First-principles data

| Formula | Symmetry | Case | Method | Result |
|---|---|---|---|---|
| Ni3CoCa2P4 | #115 | neutral Ca monovacancy, 40-atom host supercell | HSE06 | average DOS within approximately ±0.4 eV of the Fermi level 0.272 states/eV per atom; spin polarization near EF 9.47 %; maximum site-projected spin moment 1.919 μB |
| PtSnZr2Se8 | #156 | P dopant on a Se site (site 3 of 8), 1 in every 32 substituted | rVV10 | average DOS within approximately ±0.4 eV of the Fermi level 0.181 states/eV per atom |
| VHf2TaC4 | R-3m | - | MS-PBEl | average DOS within approximately ±0.4 eV of the Fermi level 0.322 states/eV per atom |
| Pt2TaSe6 | #164 | Bi dopant on a Ta site, 1 in every 4 substituted | rVV10 | average DOS within approximately ±0.4 eV of the Fermi level 0.284 states/eV per atom |